When Ge1 Se2 Sn1 in #31 (biaxially strained by +3.6% in the (010) plane, cell otherwise fixed) is calculated with rev-vdW-DF2, the computed direct band gap is 0.869 eV.
When Al1 Bi1 Ga1 P1 in #25 is calculated with PET-OMat-S (machine-learned potential), the lowest Γ-point phonon frequency excluding acoustic modes (imaginary reported as negative) is 63.18 cm-1.
We ran DFT (PBE) on TiSiC2 in P63mc (remark: without LO-TO splitting) and found that its top zone-centre optical mode is 780 cm-1.
Measurements on I3 Y1 (R-3) find a formation enthalpy of -147.4 kcal/mol (298 K). We ran rev-vdW-DF2 on I3 Y1 in #162 and found that its ΔHf is -1.78 eV per atom.